Relaxed structures from a DFT study of Mo on Hf's site at the I2 stacking fault on (0001) in Hf (P63/mmc)

They can include metastable forms and reference structures, such as a clean host or a free molecule. Learned potentials proposed many of the starting structures, and made any amorphous part.

A guest at one site (Hf119Mo), relaxed in r2SCAN:
120
Lattice="9.5955 -5.54 0 0 11.08 0 -1.5993 -0.9233 25.3368" pbc="T T T"
Hf 6.391 -3.688 2.494
Hf 1.599 -0.915 2.491
Hf 4.803 -0.929 2.484
Hf 8.01 -0.921 2.474
Hf 0.007 1.842 2.491
Hf 3.22 1.859 2.497
Hf 6.386 1.86 2.498
Hf 1.597 4.624 2.484
Hf 4.804 4.601 2.498
Hf 8.012 4.626 2.489
Hf 0.001 7.379 2.494
Hf 3.207 7.397 2.474
Hf 4.788 -2.757 5.02
Hf 8.001 -2.769 4.999
Hf 0.002 0.001 5.023
Hf 3.211 0.039 5.024
Hf 6.428 -0.014 4.981
Hf 1.639 2.762 5.024
Hf 7.992 2.772 5.007
Hf 0.006 5.525 5.02
Hf 6.396 5.535 5.007
Hf 3.202 5.574 4.981
Hf 1.603 8.313 4.999
Hf 4.743 2.739 5.065
Hf 6.387 -3.686 7.529
Hf 1.606 -0.919 7.526
Hf 4.796 -0.856 7.527
Hf 7.991 -0.933 7.536
Mo 2.883 1.665 7.518
Hf 6.379 1.796 7.518
Hf 0.007 1.851 7.526
Hf 1.656 4.581 7.527
Hf 4.745 4.626 7.518
Hf 7.966 4.599 7.533
Hf 0.002 7.375 7.529
Hf 3.187 7.387 7.536
Hf -0.001 0 10.049
Hf 3.209 0.02 10.026
Hf 1.622 2.769 10.026
Hf 4.773 2.756 9.995
Hf 8.003 -2.784 10.076
Hf 4.797 -2.746 10.06
Hf 6.427 -0.009 10.085
Hf 7.981 2.755 10.058
Hf 0.021 5.527 10.06
Hf 6.376 5.535 10.058
Hf 3.206 5.571 10.085
Hf 1.591 8.323 10.076
Hf 7.997 -4.62 12.635
Hf 3.206 -1.835 12.624
Hf 6.403 -1.847 12.644
Hf 1.601 0.925 12.606
Hf 4.798 0.932 12.605
Hf 8.01 0.929 12.638
Hf 0.014 3.694 12.624
Hf 3.206 3.689 12.605
Hf 6.382 3.685 12.596
Hf 1.602 6.469 12.644
Hf 4.81 6.472 12.638
Hf -0.003 9.236 12.635
Hf 6.403 -3.692 15.185
Hf 1.599 -0.921 15.171
Hf 4.801 -0.916 15.174
Hf 8.005 -0.923 15.179
Hf 0.002 1.846 15.171
Hf 3.2 1.848 15.164
Hf 6.397 1.85 15.172
Hf 1.607 4.616 15.174
Hf 4.801 4.614 15.172
Hf 7.989 4.613 15.172
Hf 0.004 7.391 15.185
Hf 3.204 7.394 15.179
Hf 8.002 -4.616 17.715
Hf 3.203 -1.844 17.713
Hf 6.402 -1.843 17.716
Hf 1.606 0.927 17.71
Hf 4.801 0.928 17.711
Hf 7.999 0.925 17.716
Hf 0.005 3.696 17.713
Hf 3.204 3.694 17.711
Hf 6.402 3.696 17.709
Hf 1.605 6.466 17.716
Hf 4.801 6.465 17.716
Hf 0.003 9.238 17.715
Hf 6.4 -3.691 20.237
Hf 1.601 -0.92 20.234
Hf 4.802 -0.921 20.235
Hf 7.998 -0.923 20.24
Hf 0.004 1.847 20.234
Hf 3.199 1.847 20.237
Hf 6.399 1.849 20.236
Hf 1.603 4.619 20.235
Hf 4.801 4.617 20.236
Hf 7.997 4.617 20.238
Hf 0.003 7.388 20.237
Hf 3.2 7.388 20.24
Hf 8.001 -4.611 22.768
Hf 3.202 -1.841 22.767
Hf 6.398 -1.847 22.771
Hf 1.602 0.925 22.776
Hf 4.805 0.925 22.769
Hf 7.999 0.93 22.77
Hf 0.007 3.694 22.767
Hf 3.204 3.698 22.769
Hf 6.399 3.694 22.771
Hf 1.6 6.464 22.771
Hf 4.805 6.463 22.77
Hf 0.007 9.235 22.768
Hf 3.205 -3.69 25.288
Hf 6.4 -3.698 25.295
Hf -1.594 -0.92 25.289
Hf 1.601 -0.927 25.295
Hf 4.797 -0.917 25.292
Hf -0.002 1.849 25.295
Hf 3.204 1.85 25.29
Hf 6.398 1.845 25.297
Hf -1.593 4.621 25.288
Hf 1.604 4.613 25.292
Hf 4.797 4.618 25.297
Hf -0.003 7.391 25.295

A guest at one site (Hf119Mo), relaxed in r2SCAN:
120
Lattice="9.5955 -5.54 0 0 11.08 0 -1.5993 -0.9233 25.3368" pbc="T T T"
Hf 6.401 -3.688 2.475
Hf 1.581 -0.871 2.476
Hf 4.79 -0.864 2.474
Hf 8.002 -0.928 2.475
Hf 0.036 1.805 2.476
Hf 6.387 1.842 2.474
Mo 3.449 1.991 2.472
Hf 1.647 4.58 2.474
Hf 4.789 4.61 2.474
Hf 7.99 4.613 2.475
Hf 0.007 7.387 2.475
Hf 3.198 7.394 2.475
Hf 4.79 -2.756 4.977
Hf 8.004 -2.774 4.978
Hf -0.029 -0.017 5.004
Hf 3.172 0.049 4.963
Hf 6.404 -0.009 4.988
Hf 1.628 2.723 4.963
Hf 4.767 2.752 4.956
Hf 7.984 2.76 4.984
Hf 0.008 5.527 4.977
Hf 6.383 5.534 4.984
Hf 3.194 5.551 4.988
Hf 1.6 8.319 4.978
Hf 6.398 -3.692 7.512
Hf 1.603 -0.925 7.518
Hf 4.788 -0.918 7.51
Hf 7.993 -0.923 7.519
Hf 3.182 1.837 7.5
Hf 6.4 1.844 7.523
Hf 0 1.851 7.518
Hf 1.6 4.605 7.51
Hf 4.796 4.62 7.523
Hf 7.988 4.612 7.527
Hf 0.002 7.387 7.512
Hf 3.198 7.383 7.519
Hf 4.796 -2.77 10.061
Hf 7.994 -2.772 10.065
Hf -0.002 -0.001 10.065
Hf 3.196 -0.006 10.072
Hf 6.394 -0.003 10.066
Hf 1.593 2.771 10.072
Hf 4.8 2.771 10.062
Hf 7.993 2.768 10.066
Hf -0.001 5.539 10.061
Hf 3.194 5.539 10.066
Hf 6.393 5.539 10.066
Hf 1.596 8.309 10.065
Hf 7.997 -4.617 12.635
Hf 3.197 -1.847 12.635
Hf 6.394 -1.848 12.633
Hf 1.598 0.922 12.634
Hf 4.797 0.923 12.633
Hf 7.995 0.922 12.635
Hf -0.001 3.692 12.635
Hf 3.198 3.693 12.633
Hf 6.393 3.691 12.634
Hf 1.597 6.462 12.633
Hf 4.796 6.463 12.635
Hf 0 9.234 12.635
Hf 6.394 -3.694 15.184
Hf 1.597 -0.924 15.182
Hf 4.796 -0.925 15.183
Hf 7.992 -0.925 15.182
Hf -0.002 1.845 15.182
Hf 3.195 1.845 15.179
Hf 6.395 1.846 15.184
Hf 1.597 4.616 15.183
Hf 4.796 4.615 15.184
Hf 7.993 4.615 15.182
Hf -0.002 7.385 15.184
Hf 3.195 7.384 15.182
Hf 7.995 -4.618 17.721
Hf 3.198 -1.849 17.722
Hf 6.398 -1.846 17.723
Hf 1.599 0.923 17.729
Hf 4.795 0.923 17.721
Hf 7.996 0.921 17.724
Hf -0.003 3.694 17.722
Hf 3.197 3.691 17.721
Hf 6.398 3.694 17.723
Hf 1.6 6.464 17.723
Hf 4.795 6.464 17.724
Hf -0.002 9.233 17.721
Hf 6.394 -3.697 20.245
Hf 1.598 -0.929 20.239
Hf 4.793 -0.925 20.242
Hf 7.998 -0.925 20.249
Hf -0.005 1.848 20.239
Hf 3.199 1.847 20.245
Hf 6.395 1.841 20.244
Hf 1.595 4.613 20.242
Hf 4.792 4.618 20.244
Hf 7.997 4.617 20.243
Hf -0.005 7.386 20.245
Hf 3.198 7.389 20.249
Hf 7.996 -4.613 22.776
Hf 3.19 -1.841 22.784
Hf 6.395 -1.845 22.773
Hf 1.585 0.915 22.788
Hf 4.798 0.922 22.771
Hf 7.999 0.923 22.784
Hf 0 3.683 22.784
Hf 3.198 3.695 22.771
Hf 6.392 3.69 22.764
Hf 1.599 6.461 22.773
Hf 4.799 6.466 22.784
Hf 0.004 9.231 22.776
Hf 3.192 -3.679 25.301
Hf 6.408 -3.696 25.301
Hf 1.572 -0.871 25.315
Hf 4.807 -0.932 25.288
Hf 0.032 1.797 25.315
Hf 3.167 1.828 25.32
Hf 6.386 1.838 25.293
Hf -1.59 4.604 25.301
Hf 1.596 4.629 25.288
Hf 4.785 4.611 25.293
Hf 7.968 4.6 25.273
Hf 0.003 7.397 25.301

A guest at one site (Hf119Mo), relaxed in r2SCAN:
120
Lattice="9.5955 -5.54 0 0 11.08 0 -1.5993 -0.9233 25.3368" pbc="T T T"
Hf 1.569 -0.873 2.447
Hf 0.028 1.795 2.447
Hf 8.027 4.635 2.44
Hf 6.39 -3.685 2.469
Hf 4.787 -0.92 2.458
Hf 8.003 -0.937 2.456
Hf 3.226 1.863 2.485
Hf 6.41 1.853 2.467
Hf 1.597 4.606 2.458
Hf 4.809 4.625 2.467
Hf 0.003 7.376 2.469
Hf 3.189 7.399 2.456
Hf 4.799 -2.772 4.984
Hf 8.005 -2.774 4.974
Hf 0.013 0.008 4.968
Hf 3.199 -0.003 4.983
Hf 6.396 -0.003 4.974
Hf 1.597 2.772 4.983
Hf 4.803 2.773 4.995
Hf 7.998 2.769 4.987
Hf -0.001 5.542 4.984
Hf 3.196 5.541 4.974
Hf 6.397 5.541 4.987
Hf 1.6 8.32 4.974
Hf 6.403 -3.692 7.522
Hf 1.606 -0.926 7.526
Hf 4.8 -0.919 7.52
Hf 7.997 -0.926 7.518
Hf 3.198 1.846 7.524
Hf 6.403 1.846 7.521
Hf 0.001 1.853 7.526
Hf 1.604 4.617 7.52
Hf 4.8 4.622 7.521
Hf 7.994 4.615 7.522
Hf 0.004 7.391 7.522
Hf 3.196 7.388 7.518
Hf 4.799 -2.769 10.067
Hf 7.997 -2.768 10.07
Hf 0 0 10.059
Hf 3.2 0.001 10.071
Hf 6.398 0 10.068
Hf 1.601 2.771 10.071
Hf 4.799 2.771 10.069
Hf 7.998 2.773 10.071
Hf 0.002 5.54 10.067
Hf 3.199 5.541 10.068
Hf 6.4 5.54 10.071
Hf 1.601 8.31 10.07
Hf 7.999 -4.616 12.638
Hf 3.202 -1.846 12.641
Hf 6.399 -1.844 12.639
Hf 1.603 0.925 12.638
Hf 4.801 0.925 12.64
Hf 7.999 0.924 12.639
Hf 0.003 3.696 12.641
Hf 3.201 3.695 12.64
Hf 6.4 3.695 12.636
Hf 1.603 6.464 12.639
Hf 4.8 6.466 12.639
Hf 0.002 9.236 12.638
Hf 6.398 -3.691 15.186
Hf 1.601 -0.921 15.185
Hf 4.801 -0.924 15.188
Hf 7.996 -0.923 15.188
Hf 0.003 1.847 15.185
Hf 3.199 1.847 15.187
Hf 6.4 1.849 15.185
Hf 1.6 4.619 15.188
Hf 4.802 4.618 15.185
Hf 7.997 4.617 15.193
Hf 0.002 7.387 15.186
Hf 3.199 7.386 15.188
Hf 7.998 -4.611 17.721
Hf 3.202 -1.843 17.727
Hf 6.398 -1.849 17.73
Hf 1.6 0.924 17.724
Hf 4.804 0.922 17.726
Hf 8.001 0.927 17.724
Hf 0.005 3.695 17.727
Hf 3.201 3.699 17.726
Hf 6.397 3.693 17.726
Hf 1.598 6.465 17.73
Hf 4.803 6.466 17.724
Hf 0.006 9.232 17.721
Hf 1.6 -0.926 20.246
Hf 7.996 -0.921 20.246
Hf -0.002 1.848 20.246
Hf 6.399 1.846 20.242
Hf 3.205 1.85 20.235
Hf 4.798 4.619 20.242
Hf 3.2 7.385 20.246
Hf 6.406 -3.698 20.255
Hf 4.797 -0.925 20.256
Hf 1.598 4.617 20.256
Hf 8.01 4.625 20.261
Hf 0 7.397 20.255
Hf 8.025 -4.669 22.792
Hf 6.403 -1.861 22.783
Hf 3.189 -1.843 22.781
Hf 1.629 0.941 22.752
Hf 4.811 0.93 22.774
Hf 7.999 0.912 22.769
Hf -0.002 3.683 22.781
Hf 3.211 3.701 22.774
Hf 6.43 3.712 22.799
Hf 1.59 6.476 22.783
Hf 4.79 6.471 22.769
Hf -0.031 9.285 22.792
Hf 6.408 -3.757 25.284
Hf 3.195 -3.689 25.284
Hf 1.561 -0.882 25.283
Hf 4.793 -0.928 25.284
Hf 0.017 1.793 25.283
Hf 3.203 1.849 25.285
Hf 6.403 1.853 25.284
Mo 7.74 4.469 25.286
Hf -1.597 4.611 25.284
Hf 1.592 4.615 25.284
Hf 4.806 4.619 25.284
Hf -0.05 7.428 25.284

A guest at one site (Hf119Mo), relaxed in r2SCAN:
120
Lattice="9.5955 -5.54 0 0 11.08 0 -1.5993 -0.9233 25.3368" pbc="T T T"
Hf 1.559 -0.92 2.431
Hf -0.017 1.809 2.431
Hf 3.193 1.843 2.448
Hf 8.045 4.644 2.428
Hf 6.37 -3.683 2.486
Hf 4.796 -0.919 2.47
Hf 8.006 -0.941 2.462
Hf 6.408 1.851 2.453
Hf 1.602 4.612 2.47
Hf 4.808 4.624 2.453
Hf -0.004 7.358 2.486
Hf 3.189 7.403 2.462
Hf 4.792 -2.769 4.994
Hf 7.996 -2.769 4.987
Hf -0.015 -0.009 4.962
Hf 3.192 0 4.976
Hf 6.402 -0.001 4.976
Hf 1.596 2.764 4.976
Hf 4.787 2.764 4.972
Hf 7.991 2.78 4.975
Hf -0.002 5.534 4.994
Hf 3.2 5.544 4.976
Hf 6.404 5.53 4.975
Hf 1.6 8.309 4.987
Hf 6.399 -3.696 7.523
Hf 1.603 -0.925 7.52
Hf 4.796 -0.918 7.52
Hf 7.994 -0.925 7.523
Hf 3.196 1.845 7.519
Hf 6.399 1.847 7.516
Hf 0.001 1.85 7.52
Hf 1.603 4.612 7.52
Hf 4.799 4.618 7.516
Hf 7.994 4.615 7.524
Hf -0.001 7.389 7.523
Hf 3.196 7.385 7.523
Hf 4.797 -2.77 10.069
Hf 7.996 -2.772 10.07
Hf -0.002 -0.001 10.059
Hf 3.195 -0.002 10.069
Hf 6.395 0 10.068
Hf 1.596 2.768 10.069
Hf 4.797 2.769 10.065
Hf 7.993 2.768 10.069
Hf 0 5.539 10.069
Hf 3.198 5.538 10.068
Hf 6.394 5.538 10.069
Hf 1.598 8.31 10.07
Hf 7.997 -4.619 12.637
Hf 3.199 -1.847 12.64
Hf 6.396 -1.846 12.641
Hf 1.599 0.923 12.64
Hf 4.797 0.923 12.639
Hf 7.996 0.922 12.638
Hf 0 3.693 12.64
Hf 3.198 3.693 12.639
Hf 6.396 3.692 12.64
Hf 1.6 6.462 12.641
Hf 4.796 6.463 12.638
Hf -0.001 9.234 12.637
Hf 6.396 -3.698 15.186
Hf 1.596 -0.926 15.187
Hf 4.793 -0.922 15.188
Hf 7.997 -0.923 15.187
Hf -0.004 1.845 15.187
Hf 3.197 1.846 15.189
Hf 6.394 1.843 15.186
Hf 1.598 4.612 15.188
Hf 4.793 4.616 15.186
Hf 7.995 4.616 15.193
Hf -0.004 7.388 15.186
Hf 3.199 7.387 15.187
Hf 7.997 -4.615 17.729
Hf 3.197 -1.843 17.729
Hf 6.394 -1.849 17.724
Hf 1.598 0.922 17.728
Hf 4.799 0.924 17.732
Hf 7.994 0.925 17.724
Hf 0.003 3.69 17.729
Hf 3.2 3.694 17.732
Hf 6.395 3.692 17.723
Hf 1.596 6.461 17.724
Hf 4.799 6.46 17.724
Hf 0.002 9.233 17.729
Hf 6.396 -3.692 20.243
Hf 7.994 -0.93 20.236
Hf 0 7.385 20.243
Hf 3.192 7.388 20.236
Hf 1.593 -0.923 20.253
Hf 4.802 -0.924 20.254
Hf -0.003 1.84 20.253
Hf 3.189 1.841 20.257
Hf 6.392 1.857 20.254
Hf 1.601 4.62 20.254
Hf 4.805 4.607 20.254
Hf 7.979 4.606 20.266
Hf 7.978 -4.655 22.807
Hf 6.406 -1.865 22.778
Hf 3.195 -1.843 22.77
Hf 1.592 0.919 22.792
Hf 4.809 0.928 22.787
Hf 7.993 0.893 22.752
Hf 0.002 3.688 22.77
Hf 3.208 3.7 22.787
Hf 6.446 3.721 22.812
Hf 1.589 6.48 22.778
Hf 4.77 6.475 22.752
Hf -0.042 9.236 22.807
Hf 6.39 -3.735 25.284
Hf 1.608 -0.924 25.284
Hf 4.817 -0.934 25.284
Mo -1.265 -0.731 25.284
Hf 0.004 1.854 25.284
Hf 3.22 1.859 25.284
Hf 6.468 1.874 25.284
Hf -1.597 4.613 25.284
Hf 1.6 4.638 25.284
Hf 4.857 4.664 25.284
Hf -0.04 7.401 25.284
Hf 3.197 7.39 25.284

A guest at one site (Hf119Mo), relaxed in r2SCAN:
120
Lattice="9.5955 -5.54 0 0 11.08 0 -1.5993 -0.9233 25.3368" pbc="T T T"
Hf 6.379 -3.682 2.476
Hf 1.595 -0.93 2.474
Hf 4.807 -0.882 2.475
Hf 8.001 -0.927 2.475
Mo 2.868 1.656 2.473
Hf -0.008 1.847 2.474
Hf 6.34 1.799 2.475
Hf 1.64 4.605 2.475
Hf 4.728 4.591 2.475
Hf 7.975 4.605 2.475
Hf 0 7.366 2.476
Hf 3.197 7.393 2.475
Hf 3.216 0.036 4.949
Hf 4.752 2.744 4.948
Hf 1.639 2.767 4.949
Hf 4.79 -2.752 4.982
Hf 8 -2.774 4.989
Hf 0.006 0.004 4.967
Hf 6.424 -0.011 5.004
Hf 7.987 2.763 4.972
Hf 0.011 5.525 4.982
Hf 6.386 5.536 4.972
Hf 3.203 5.569 5.004
Hf 1.597 8.316 4.989
Hf 6.392 -3.693 7.513
Hf 1.601 -0.918 7.513
Hf 4.799 -0.925 7.523
Hf 8.002 -0.925 7.528
Hf 0.005 1.846 7.513
Hf 3.214 1.856 7.496
Hf 6.389 1.857 7.511
Hf 1.598 4.619 7.523
Hf 4.802 4.605 7.511
Hf 8.006 4.622 7.508
Hf -0.002 7.383 7.513
Hf 3.2 7.393 7.528
Hf 4.799 -2.77 10.067
Hf 7.997 -2.771 10.064
Hf 0 0 10.063
Hf 3.198 -0.003 10.063
Hf 6.399 0.003 10.067
Hf 1.596 2.772 10.063
Hf 4.8 2.772 10.07
Hf 7.996 2.77 10.061
Hf 0 5.541 10.067
Hf 3.201 5.54 10.067
Hf 6.396 5.54 10.061
Hf 1.599 8.312 10.064
Hf 7.997 -4.616 12.634
Hf 3.2 -1.844 12.635
Hf 6.398 -1.844 12.635
Hf 1.601 0.925 12.631
Hf 4.799 0.924 12.634
Hf 7.997 0.927 12.635
Hf 0.003 3.693 12.635
Hf 3.199 3.694 12.634
Hf 6.398 3.694 12.634
Hf 1.602 6.464 12.635
Hf 4.801 6.463 12.635
Hf 0.001 9.235 12.634
Hf 6.398 -3.692 15.183
Hf 1.599 -0.922 15.182
Hf 4.799 -0.924 15.183
Hf 7.995 -0.923 15.184
Hf 0.001 1.846 15.182
Hf 3.197 1.846 15.182
Hf 6.397 1.848 15.183
Hf 1.599 4.619 15.183
Hf 4.799 4.616 15.183
Hf 7.995 4.616 15.183
Hf 0.001 7.387 15.183
Hf 3.198 7.386 15.184
Hf 7.998 -4.614 17.723
Hf 3.2 -1.844 17.722
Hf 6.398 -1.847 17.724
Hf 1.601 0.924 17.73
Hf 4.802 0.925 17.722
Hf 7.998 0.927 17.723
Hf 0.003 3.693 17.722
Hf 3.202 3.696 17.722
Hf 6.398 3.694 17.726
Hf 1.599 6.464 17.724
Hf 4.801 6.463 17.723
Hf 0.003 9.235 17.723
Hf 6.398 -3.698 20.247
Hf 1.598 -0.926 20.247
Hf 4.796 -0.92 20.243
Hf 8 -0.921 20.243
Hf -0.003 1.847 20.247
Hf 3.2 1.848 20.241
Hf 6.395 1.846 20.25
Hf 1.601 4.614 20.243
Hf 4.796 4.616 20.25
Hf 7.998 4.618 20.246
Hf -0.004 7.391 20.247
Hf 3.202 7.389 20.243
Hf 8.003 -4.616 22.782
Hf 3.199 -1.847 22.772
Hf 6.403 -1.848 22.764
Hf 1.615 0.933 22.794
Hf 4.791 0.934 22.784
Hf 7.994 0.92 22.783
Hf 0 3.695 22.772
Hf 3.204 3.683 22.784
Hf 6.407 3.7 22.785
Hf 1.601 6.47 22.764
Hf 4.793 6.464 22.783
Hf 0.003 9.24 22.782
Hf 3.19 -3.676 25.298
Hf 6.4 -3.697 25.289
Hf -1.593 -0.92 25.311
Hf 1.617 -0.885 25.329
Hf 4.826 -0.934 25.272
Hf 0.042 1.843 25.329
Hf 3.149 1.818 25.333
Hf 6.388 1.841 25.306
Hf -1.589 4.601 25.298
Hf 1.604 4.647 25.272
Hf 4.787 4.612 25.306
Hf -0.002 7.392 25.289

A guest at one site (Hf119Mo), relaxed in r2SCAN:
120
Lattice="9.5955 -5.54 0 0 11.08 0 -1.5993 -0.9233 25.3368" pbc="T T T"
Hf 6.404 -3.689 2.495
Hf 1.607 -0.923 2.487
Hf 4.793 -0.914 2.494
Hf 7.998 -0.92 2.482
Hf 3.188 1.841 2.488
Hf 6.406 1.845 2.479
Hf 0.004 1.854 2.487
Hf 1.605 4.608 2.494
Hf 4.801 4.626 2.479
Hf 7.992 4.615 2.472
Hf 0.007 7.391 2.495
Hf 3.202 7.387 2.482
Hf 4.792 -2.757 5.011
Hf 8.01 -2.765 5.011
Hf -0.025 -0.014 4.981
Hf 6.412 -0.006 4.999
Hf 3.179 0.057 5.023
Hf 1.639 2.725 5.023
Hf 4.771 2.754 5.012
Hf 7.992 2.77 5.007
Hf 0.009 5.529 5.011
Hf 6.394 5.536 5.007
Hf 3.2 5.556 4.999
Hf 1.61 8.319 5.011
Hf 6.406 -3.683 7.528
Hf 1.588 -0.872 7.526
Hf 4.791 -0.855 7.523
Hf 8.007 -0.925 7.535
Hf 0.038 1.811 7.526
Hf 6.379 1.848 7.521
Mo 3.453 1.993 7.51
Hf 1.655 4.577 7.523
Hf 4.79 4.6 7.521
Hf 8.006 4.622 7.533
Hf 0.013 7.39 7.528
Hf 3.202 7.397 7.535
Hf 3.175 0.017 10.041
Hf 1.602 2.741 10.041
Hf 4.779 2.759 10.008
Hf 8.006 -2.781 10.062
Hf 4.796 -2.742 10.057
Hf -0.022 -0.012 10.086
Hf 6.41 -0.012 10.069
Hf 7.979 2.756 10.068
Hf 0.023 5.524 10.057
Hf 6.376 5.532 10.068
Hf 3.195 5.557 10.069
Hf 1.595 8.324 10.062
Hf 7.988 -4.616 12.64
Hf 6.396 -1.852 12.638
Hf 3.191 -1.834 12.609
Hf 1.6 0.924 12.627
Hf 4.791 0.922 12.603
Hf 7.998 0.917 12.634
Hf 0.007 3.68 12.609
Hf 3.194 3.688 12.603
Hf 6.39 3.689 12.631
Hf 1.594 6.465 12.638
Hf 4.793 6.468 12.634
Hf -0.004 9.226 12.64
Hf 6.391 -3.698 15.183
Hf 1.598 -0.927 15.177
Hf 4.791 -0.921 15.171
Hf 8.001 -0.928 15.176
Hf -0.003 1.848 15.177
Hf 3.201 1.848 15.167
Hf 6.395 1.838 15.17
Hf 1.598 4.61 15.171
Hf 4.789 4.619 15.17
Hf 7.992 4.614 15.18
Hf -0.007 7.384 15.183
Hf 3.197 7.393 15.176
Hf 7.996 -4.616 17.717
Hf 3.199 -1.847 17.712
Hf 6.396 -1.846 17.711
Hf 1.6 0.924 17.711
Hf 4.797 0.923 17.711
Hf 7.994 0.923 17.716
Hf 0 3.694 17.712
Hf 3.198 3.693 17.711
Hf 6.394 3.692 17.71
Hf 1.599 6.462 17.711
Hf 4.797 6.462 17.716
Hf 0 9.233 17.717
Hf 6.395 -3.692 20.238
Hf 1.598 -0.921 20.235
Hf 4.799 -0.925 20.236
Hf 7.993 -0.925 20.236
Hf 0.001 1.845 20.235
Hf 3.196 1.845 20.232
Hf 6.396 1.848 20.236
Hf 1.598 4.618 20.236
Hf 4.798 4.615 20.236
Hf 7.993 4.615 20.235
Hf 0 7.384 20.238
Hf 3.195 7.385 20.236
Hf 7.997 -4.617 22.766
Hf 3.201 -1.848 22.766
Hf 6.4 -1.844 22.77
Hf 1.602 0.925 22.774
Hf 4.797 0.925 22.765
Hf 7.998 0.922 22.768
Hf 0 3.696 22.766
Hf 3.199 3.692 22.765
Hf 6.4 3.695 22.769
Hf 1.603 6.465 22.77
Hf 4.797 6.466 22.768
Hf 0 9.234 22.766
Hf 3.203 -3.689 25.296
Hf 6.397 -3.696 25.29
Hf -1.594 -0.92 25.29
Hf 1.601 -0.928 25.285
Hf 4.795 -0.922 25.288
Hf 6.399 1.842 25.29
Hf -0.003 1.851 25.285
Hf 3.205 1.85 25.291
Hf -1.593 4.618 25.296
Hf 1.598 4.614 25.288
Hf 4.795 4.621 25.29
Hf -0.003 7.389 25.29

A guest at one site (Hf119Mo), relaxed in r2SCAN:
120
Lattice="9.5955 -5.54 0 0 11.08 0 -1.5993 -0.9233 25.3368" pbc="T T T"
Hf 6.406 -3.694 2.481
Hf 1.607 -0.923 2.481
Hf 4.8 -0.915 2.486
Hf 7.996 -0.925 2.486
Hf 3.197 1.846 2.481
Hf 6.407 1.847 2.486
Hf 0.004 1.853 2.481
Hf 1.607 4.615 2.486
Hf 4.803 4.625 2.486
Hf 7.997 4.617 2.48
Hf 0.004 7.395 2.481
Hf 3.196 7.388 2.486
Hf 4.802 -2.771 4.995
Hf 8.004 -2.772 5.011
Hf 0.002 0.001 5.02
Hf 3.194 -0.002 5.012
Hf 6.399 0.001 5.012
Hf 1.595 2.768 5.012
Hf 4.796 2.769 4.994
Hf 7.998 2.779 5.011
Hf 0.001 5.545 4.995
Hf 3.2 5.542 5.012
Hf 6.406 5.537 5.011
Hf 1.602 8.318 5.011
Hf 6.381 -3.68 7.533
Hf 4.79 -0.932 7.544
Hf 8.014 -0.925 7.544
Hf 3.222 1.86 7.533
Hf 6.397 1.864 7.543
Hf 1.588 4.615 7.544
Hf 4.812 4.608 7.543
Hf 0.003 7.366 7.533
Hf 3.206 7.404 7.544
Hf 1.552 -0.892 7.571
Hf 0.004 1.791 7.571
Hf 8.051 4.648 7.571
Hf 4.807 -2.773 10.087
Hf 8.006 -2.777 10.064
Mo 0 0 10.073
Hf 3.187 -0.002 10.064
Hf 6.398 0.002 10.07
Hf 1.592 2.761 10.064
Hf 4.791 2.767 10.086
Hf 8.001 2.783 10.063
Hf 3.201 5.541 10.07
Hf 6.411 5.538 10.063
Hf 0.002 5.55 10.087
Hf 1.598 8.322 10.064
Hf 8.02 -4.626 12.574
Hf 3.217 -1.854 12.64
Hf 6.421 -1.855 12.627
Hf 1.583 0.914 12.575
Hf 4.781 0.913 12.628
Hf 7.999 0.949 12.627
Hf 0.003 3.713 12.64
Hf 3.181 3.685 12.628
Hf 6.385 3.687 12.638
Hf 1.604 6.489 12.627
Hf 4.821 6.454 12.627
Hf 0.003 9.259 12.574
Hf 1.595 -0.919 15.147
Hf 0.002 1.842 15.147
Hf 8.003 4.621 15.146
Hf 6.414 -3.701 15.159
Hf 4.803 -0.927 15.179
Hf 8 -0.916 15.179
Hf 3.184 1.839 15.16
Hf 6.392 1.847 15.179
Hf 1.599 4.623 15.179
Hf 4.795 4.613 15.179
Hf 0.002 7.406 15.159
Hf 3.206 7.387 15.179
Hf 8.002 -4.616 17.704
Hf 3.198 -1.842 17.71
Hf 6.4 -1.846 17.708
Hf 1.599 0.924 17.704
Hf 4.801 0.926 17.709
Hf 8.001 0.927 17.708
Hf 0.004 3.691 17.71
Hf 3.202 3.695 17.709
Hf 6.404 3.698 17.71
Hf 1.601 6.466 17.708
Hf 4.803 6.466 17.708
Hf 0.004 9.238 17.704
Hf 6.4 -3.692 20.229
Hf 1.6 -0.921 20.228
Hf 4.8 -0.923 20.233
Hf 7.998 -0.923 20.23
Hf 0.002 1.847 20.228
Hf 3.198 1.847 20.228
Hf 6.398 1.848 20.232
Hf 1.6 4.618 20.233
Hf 4.8 4.617 20.232
Hf 7.998 4.618 20.227
Hf 0.002 7.389 20.229
Hf 3.199 7.388 20.23
Hf 7.999 -4.616 22.762
Hf 3.201 -1.846 22.765
Hf 6.402 -1.843 22.765
Hf 1.604 0.926 22.763
Hf 4.8 0.926 22.764
Hf 8 0.924 22.763
Hf 0.002 3.696 22.765
Hf 3.202 3.694 22.764
Hf 6.403 3.697 22.763
Hf 1.604 6.467 22.765
Hf 4.8 6.467 22.763
Hf 0.002 9.236 22.762
Hf 3.2 -3.692 25.29
Hf 6.399 -3.692 25.286
Hf -1.597 -0.922 25.295
Hf 1.601 -0.922 25.286
Hf 4.8 -0.922 25.288
Hf 7.998 -0.922 25.29
Hf 0.002 1.848 25.286
Hf 3.2 1.848 25.289
Hf 6.399 1.849 25.286
Hf 1.601 4.618 25.288
Hf 4.8 4.618 25.286
Hf 0.002 7.388 25.286
